First-principles data

Q: What does DFT-HSE06 give for a single Ga atom adsorbed on a suspended 2H-WS2 monolayer (remark: such sites, shapes and spins missed their lab check)?
A: The z(Ga) − z(outer atomic plane), charge state q = -1 is 2.07 angstrom and the Ga Bader charge, charge state -1 is 0.51 e.